First-principles data

Formula  Case  Functional  Remark  Result
Ir(111) surface with a 1/4 ML (2×2) oxygen overlayer in fcc hollow sites  O atom (bonded to H and C; donating an H bond to O) of intact adsorbed EtCOOH, coverage 0.98 per nm²  PBEsol ΔSCF on r²SCAN+rVV10 geometries  its lab check passed, but had no case like this; at best metastable, as a reacted form is lower  O 1s core-level binding energy relative to EF (calibrated against one experimental peak) 533.11 eV
Si(100)-(2×1):H,OH with one of each on every dimer and all OH along the same edge of the row  surface O atom (bonded to Si, and to Al of the adsorbate; 0.1 Å below the adsorbate-free surface's top heavy atom) beside reacted Al(NMe2)3 (turned into C6H19AlN3 (with H from the slab, on O)), coverage 0.85 per nm²  PBEsol ΔSCF on r²SCAN+rVV10 geometries  its lab check passed, but had no case like this; the surface is metastable, as it has a lower form; other products may be lower  binding energy Eb of the oxygen 1s level with respect to the vacuum level of the surface without adsorbates (calibrated to one measured line) 535.02 eV
α-cristobalite SiO2(101) with a surface OCH3 density of 4.9 nm⁻²  surface O atom (bonded to C and Si, and to Al of the adsorbate; 0.9 Å below the adsorbate-free surface's top heavy atom) beside reacted AlMe3 (split into C2H6Al (on O) and C2H6 (with CH3 from the slab, with no bond to the surface)), coverage 0.61 per nm²  HSE06 ΔSCF on r²SCAN+rVV10 geometries  its lab check passed, but had no case like this; other products may be lower  binding energy Eb of the oxygen 1s level with respect to the vacuum level of the surface without adsorbates (calibrated to one measured line) 538.23 eV; XPS chemical shift of O 1s from the substrate component 1.43 eV
clean monoclinic ZrO2(-111) slab  surface O atom (bonded to 2 Zr, and to Ge of the adsorbate; 0.1 Å above the adsorbate-free surface's top heavy atom) beside reacted GeCl4 (split into Cl3Ge (on O and Zr) and Cl (on Zr)), coverage 0.75 per nm²  HSE06 ΔSCF on r²SCAN+rVV10 geometries  its lab check passed, but had no case like this; other products may be lower  binding energy Eb of the oxygen 1s level with respect to the vacuum level of the surface without adsorbates (calibrated to one measured line) 536.54 eV; XPS chemical shift of O 1s from the substrate component 1.36 eV
clean AlN(10-10)  O atom (bonded to C, and to Al of the surface; O-C 1.19 Å, O-surface Al 1.97 Å) of intact adsorbed CoCp(CO)2, coverage 1.08 per nm²  PBEsol ΔSCF on r²SCAN+rVV10 geometries  its lab check passed, but had no case like this  binding energy Eb of the oxygen 1s level with respect to the vacuum level of the surface without adsorbates (calibrated to one measured line) 538.55 eV
hydroxylated α-Al2O3(0001), with 15.3 bridging OH per nm²  surface O atom (bonded to H and 2 Al, and to Ga of the adsorbate; 0.1 Å above the adsorbate-free surface's top heavy atom) beside the adsorbed product of the step O-H* + O-GaMe2* → (O)2GaMe* + CH4 (earlier: GaMe3 binds at O-H and loses Me as CH4), coverage 0.73 per nm²  r²SCAN ΔSCF on r²SCAN+rVV10 geometries  its lab check passed, but had no case like this; the product may have lower forms  binding energy Eb of the oxygen 1s level with respect to the vacuum level of the surface without adsorbates (calibrated to one measured line) 536.98 eV; XPS chemical shift of O 1s from the substrate component 2.74 eV; initial-state component of the O 1s binding energy shift with respect to the substrate line 2.14 eV; final-state (screening) contribution to the O 1s binding energy shift from the substrate line 0.60 eV
clean Al(111) surface  O atom (bonded to 3 Al of the surface) of reacted H2O2 (split into H2O (on Al) and O (on Al)), coverage 0.91 per nm²  RPBE ΔSCF on r²SCAN+rVV10 geometries  its lab check passed, but had no case like this; other products may be lower  O 1s core-level binding energy relative to EF (calibrated against one experimental peak) 530.95 eV
bare W(110)  O atom (bonded to 3 W of the surface) of the adsorbed product of the step OH* → O* + H* (earlier: OH is adsorbed alone), coverage 0.88 per nm²  RPBE ΔSCF on r²SCAN+rVV10 geometries  its lab check passed, but had no case like this; the product may have lower forms  O 1s core-level binding energy relative to EF (calibrated against one experimental peak) 530.57 eV
hydroxylated (111) surface of bixbyite-type Y2O3 with a bridging OH coverage of 3.1 nm⁻²  surface O atom (bonded to 2 Y, and to Si of the adsorbate; 0.2 Å above the adsorbate-free surface's top heavy atom) beside the adsorbed product of the step O-H* + SiH3(NiPr2) → O-SiH3* + HNiPr2, coverage 0.52 per nm²  PBEsol ΔSCF on r²SCAN+rVV10 geometries  its lab check passed, but had no case like this; the product may have lower forms  binding energy Eb of the oxygen 1s level with respect to the vacuum level of the surface without adsorbates (calibrated to one measured line) 534.96 eV; XPS chemical shift of O 1s from the substrate component 1.81 eV
amorphous Ta2O5 with 4.7 OH per nm²  surface O atom (bonded to 2 Ta, and to Zr of the adsorbate; 1.6 Å below the adsorbate-free surface's top heavy atom) beside the adsorbed product of the step O-H* + Zr(NEtMe)4 → O-Zr(NEtMe)3* + HNEtMe, coverage 0.79 per nm²  HSE06 ΔSCF on r²SCAN+rVV10 geometries  its lab check passed, but had no case like this; one small patch, and a learned potential made the glass; the surface is metastable, as it has a lower form; the product may have lower forms  binding energy Eb of the oxygen 1s level with respect to the vacuum level of the surface without adsorbates (calibrated to one measured line) 535.04 eV; XPS chemical shift of O 1s from the substrate component -0.28 eV
hydroxylated w-ZnO(0001) with a bridging OH coverage of 5.6 nm⁻²  surface O atom (bonded to H and Zn; accepting 2 H bonds from O; 0.6 Å above the adsorbate-free surface's top heavy atom) beside intact adsorbed HCOOH, coverage 0.92 per nm²  PBEsol ΔSCF on r²SCAN+rVV10 geometries  the slab has an unscreened polarization field; the slab's own field lowers the top's lines by roughly 0.2 eV against the substrate's; at best metastable, as a reacted form is lower; a bond of the surface opens  binding energy Eb of the oxygen 1s level with respect to the vacuum level of the surface without adsorbates (calibrated to one measured line) 534.79 eV; XPS chemical shift of O 1s from the substrate component 1.27 eV
bare Ti(0001)  O atom (in C2H5O; bonded to C, and to 3 Ti of the surface) of reacted EtOH (split into C2H5O (on Ti) and H (on Ti)), coverage 0.84 per nm²  r²SCAN ΔSCF on r²SCAN+rVV10 geometries  its lab check passed, but had no case like this; other products may be lower  O 1s core-level binding energy relative to EF (calibrated against one experimental peak) 532.33 eV
clean monoclinic HfO2(-111) slab  O atom (in C9H21O3Ti; bonded to C and Ti) of the adsorbed product of the step Ti(OiPr)4 → Ti(OiPr)3* + OiPr*, coverage 0.76 per nm²  r²SCAN ΔSCF on r²SCAN+rVV10 geometries  its lab check passed, but had no case like this; the product may have lower forms  binding energy Eb of the oxygen 1s level with respect to the vacuum level of the surface without adsorbates (calibrated to one measured line) 536.70 eV; XPS chemical shift of O 1s from the substrate component 1.21 eV; initial-state component of the O 1s binding energy shift with respect to the substrate line 0.87 eV; final-state (screening) contribution to the O 1s binding energy shift from the substrate line 0.34 eV
distorted, bare (100) slab of cubic TaN  O atom (bonded to N, and to Ta of the surface) of intact adsorbed NO, coverage 0.65 per nm²  r²SCAN ΔSCF on r²SCAN+rVV10 geometries  its lab check passed, but had no case like this; the thin slab distorts; the surface is metastable, as it has a lower form; the slab is probably too thin, so it may be 0.4 eV off; a bond of the surface opens  O 1s core-level binding energy relative to EF (calibrated against one experimental peak) 531.91 eV
(0001)-oriented hexagonal La2O3 with a hydroxylated surface carrying 10.0 OH sites per nm²  O atom (bonded to H and C, and to La of the surface; donating an H bond to O) of intact adsorbed hexafluoroacetylacetone (enol), coverage 0.83 per nm²  r²SCAN ΔSCF on r²SCAN+rVV10 geometries  its lab check passed, but had no case like this; one of several forms of this termination; the surface is metastable, as it has a lower form; a bond of the surface opens; a little less sure, as it converged slowly  binding energy Eb of the oxygen 1s level with respect to the vacuum level of the surface without adsorbates (calibrated to one measured line) 536.23 eV
β-Ga2O3 (010) surface without adsorbates  surface O atom (bonded to Ga, and to Hf of the adsorbate; 0.8 Å above the adsorbate-free surface's top heavy atom) beside the adsorbed product of the step Hf(NMe2)4 → Hf(NMe2)3* + NMe2*, coverage 0.73 per nm²  r²SCAN ΔSCF on r²SCAN+rVV10 geometries  its lab check passed, but had no case like this; the surface is metastable, as it has a lower form; the product may have lower forms  binding energy Eb of the oxygen 1s level with respect to the vacuum level of the surface without adsorbates (calibrated to one measured line) 536.57 eV; XPS chemical shift of O 1s from the substrate component 0.23 eV; initial-state component of the O 1s binding energy shift with respect to the substrate line 0.41 eV; final-state (screening) contribution to the O 1s binding energy shift from the substrate line -0.18 eV
bare C54-TiSi2(001)  O atom (bonded to C; one of 2 alike) of intact adsorbed dicobalt hexacarbonyl tert-butylacetylene, coverage 0.64 per nm²  r²SCAN ΔSCF on r²SCAN+rVV10 geometries  its lab check passed, but had no case like this; the thin slab distorts; the surface is metastable, as it has a lower form; partly dissociated, with a bond stretched by over 18%; a charge-transfer final state, so the main line may lie higher  O 1s core-level binding energy relative to EF (calibrated against one experimental peak) 532.85 eV
hydroxylated anatase TiO2(001) at a terminal OH coverage of 4.7 nm⁻²  O atom (in ClHOTi; bonded to H and Ti; accepting an H bond from O, donating an H bond to O) of the adsorbed product of the step (O)2TiCl2* + H2O → (O)2TiCl(OH)* + HCl (earlier: TiCl4 binds at O-H and loses Cl as HCl, then the grafted group loses Cl as HCl to another O-H), coverage 0.78 per nm²  HSE06 ΔSCF on r²SCAN+rVV10 geometries  its lab check passed, but had no case like this; the real surface's full reconstruction is left out; the product may have lower forms  binding energy Eb of the oxygen 1s level with respect to the vacuum level of the surface without adsorbates (calibrated to one measured line) 536.88 eV; XPS chemical shift of O 1s from the substrate component 1.13 eV
TiN(001)/monoclinic ZrO2(010)/TiN(001) capacitor with excess oxygen (5.5 atoms/nm²)  O atom (bonded to 1 Ti at 1.92 Å and 2 Zr at 2.02 to 2.27 Å; 2.8 Å from the defect's centre; 2.1 Å into the monoclinic ZrO2(010) from the electrode's outer plane) at C on N's site (in the electrode's outer plane) in a stack  LAK ΔSCF on r²SCAN geometries  atoms' shifts narrowly missed their lab check; one small model of the interface; the oxide's binding energies are probably too high  Fermi-level-referenced O 1s binding energy (calibrated with one measured line) 529.90 eV
amorphous SiO2 between Mo(110) electrodes with 1.8 more O per nm²  O atom (bonded to 2 Mo at 1.97 to 2.08 Å and 1 La at 2.21 Å; bonded to the added La; 1.3 Å outside the electrode's outer plane) at La on Mo's site (1.6 Å into the amorphous SiO2 from the electrode's outer plane) in a stack  r²SCAN ΔSCF  atoms' shifts narrowly missed their lab check; one small model of the interface; the stack has a lower, rebuilt form; includes a wider rearrangement of the stack; atoms move off their sites; the oxide's binding energies are probably too high  Fermi-level-referenced O 1s binding energy (calibrated with one measured line) 530.06 eV
bare 4H-polytype SiC(11-20)  O atom (bonded to H and C) of intact adsorbed acetic acid, coverage 0.93 per nm²  HSE06 ΔSCF on r²SCAN+rVV10 geometries  at best metastable, as a reacted form is lower  binding energy Eb of the oxygen 1s level with respect to the vacuum level of the surface without adsorbates (calibrated to one measured line) 537.88 eV
Pt(111) surface with a 1/4 ML (2×2) oxygen overlayer in fcc hollow sites  surface O atom (bonded to Pt, and to C of the adsorbate; 0.9 Å above the adsorbate-free surface's top heavy atom) beside reacted acetic acid (split into C2H3O (on O and Pt) and OH (on Pt)), coverage 0.94 per nm²  RPBE ΔSCF on r²SCAN+rVV10 geometries  other products may be lower  O 1s core-level binding energy relative to EF (calibrated against one experimental peak) 530.83 eV
OH/NH-terminated β-Si3N4(0001) with 6.0 OH nm⁻² and 6.0 NH nm⁻²  surface O atom (bonded to Si, and to Zn of the adsorbate; accepting an H bond from N; level with the adsorbate-free surface's top heavy atom) beside the adsorbed product of the step O-H* + ZnEt2 → O-ZnEt* + C2H6, coverage 0.67 per nm²  r²SCAN ΔSCF on r²SCAN+rVV10 geometries  its lab check passed, but had no case like this; the surface is metastable, as it has a lower form; the product may have lower forms  binding energy Eb of the oxygen 1s level with respect to the vacuum level of the surface without adsorbates (calibrated to one measured line) 536.40 eV
amorphous Si2N2O with 1.7 NH2, 3.4 OH and 3.4 NH per nm²  O atom (in O2; bonded to O; accepting an H bond from N) of reacted O3 (split into O2 (on Si) and H2NO (with NH2 from the slab, with no bond to the surface)), coverage 0.85 per nm²  r²SCAN ΔSCF on r²SCAN+rVV10 geometries  its lab check passed, but had no case like this; one small patch, and a learned potential made the glass; the surface is metastable, as it has a lower form; other products may be lower; less sure, as electrons probably drifted into a level that the hole pulls down  binding energy Eb of the oxygen 1s level with respect to the vacuum level of the surface without adsorbates (calibrated to one measured line) 537.02 eV; XPS chemical shift of O 1s from the substrate component 0.67 eV; final-state (screening) contribution to the O 1s binding energy shift from the substrate line -0.66 eV
a-InGaZnO4 functionalized with OH at 6.9 groups/nm²  surface O atom (bonded to Ga and In, and to Sn of the adsorbate; 0.4 Å below the adsorbate-free surface's top heavy atom) beside the adsorbed product of the step O-H* + O-Sn(NMe2)3* → (O)2Sn(NMe2)2* + HNMe2 (earlier: Sn(NMe2)4 binds at O-H and loses NMe2 as HNMe2), coverage 0.86 per nm²  HSE06 ΔSCF on r²SCAN+rVV10 geometries  its lab check passed, but had no case like this; one small patch, and a learned potential made the glass; the surface is metastable, as it has a lower form; the product may have lower forms  binding energy Eb of the oxygen 1s level with respect to the vacuum level of the surface without adsorbates (calibrated to one measured line) 535.14 eV; XPS chemical shift of O 1s from the substrate component 0.60 eV
Ru(0001), with a full layer of H in fcc hollows  O atom (in a molecule with no bond to the surface; bonded to C and Al) of intact adsorbed AlMe2(OiPr), coverage 0.99 per nm²  PBEsol ΔSCF on r²SCAN+rVV10 geometries  its lab check passed, but had no case like this; at best metastable, as a reacted form is lower  O 1s core-level binding energy relative to EF (calibrated against one experimental peak) 530.47 eV
HfO2 (amorphous) contacted on both sides by Ti3AlC(001)  O atom (bonded to 4 Hf at 2.02 to 2.56 Å; 3.6 Å from the defect's centre; 3.3 Å into the amorphous HfO2 from the electrode's outer plane) at an O vacancy (3.8 Å into the amorphous HfO2 from the electrode's outer plane) in a stack  PBEsol ΔSCF on r²SCAN geometries  atoms' shifts narrowly missed their lab check; one small model of the interface; the stack's own moments are left out; the oxide's binding energies are probably too high  Fermi-level-referenced O 1s binding energy (calibrated with one measured line) 531.38 eV
GaN (10-10) face with all top gallium sites singly occupied by OH and all top nitrogen sites singly occupied by hydrogen  surface O atom (bonded to H, and to Si of the adsorbate; accepting an H bond from N, donating an H bond to O; 0.9 Å above the adsorbate-free surface's top heavy atom) beside reacted SiMe3Cl (split into C3H10OSi (with OH from the slab, with no bond to the surface) and Cl (on Ga)), coverage 1.01 per nm²  PBEsol ΔSCF on r²SCAN+rVV10 geometries  its lab check passed, but had no case like this; other products may be lower  binding energy Eb of the oxygen 1s level with respect to the vacuum level of the surface without adsorbates (calibrated to one measured line) 536.12 eV
clean Cu(100) surface  O atom (in OH; bonded to H, and to 4 Cu of the surface) of the adsorbed product of the step H2O → OH* + H* (H2O dissociates at a bond to H), coverage 0.99 per nm²  r²SCAN ΔSCF on r²SCAN+rVV10 geometries  the product may have lower forms  O 1s core-level binding energy relative to EF (calibrated against one experimental peak) 531.40 eV
Cl-covered Ge(100)-p(2×1) with all dimers doubly occupied (one Cl per dimer Ge)  O atom (in O4Ru; bonded to Ru) of reacted RuO4 (inserted into a surface bond), coverage 0.78 per nm²  r²SCAN ΔSCF on r²SCAN+rVV10 geometries  its lab check passed, but had no case like this; other products may be lower; less sure, as electrons probably drifted into a level that the hole pulls down  binding energy Eb of the oxygen 1s level with respect to the vacuum level of the surface without adsorbates (calibrated to one measured line) 536.52 eV
Mo(110)/a-Al2O3/Mo(110) (+6.2 O/nm²)  O atom (bonded to 4 Al at 1.84 to 2.08 Å; 2.5 Å from the defect's centre; 4.4 Å into the amorphous Al2O3 from the electrode's outer plane) at an O vacancy (3.7 Å into the amorphous Al2O3 from the electrode's outer plane) in a stack  LAK ΔSCF on r²SCAN geometries  atoms' shifts narrowly missed their lab check; one small model of the interface; the stack has a lower, rebuilt form; the oxide's binding energies are probably too high  Fermi-level-referenced O 1s binding energy (calibrated with one measured line) 533.17 eV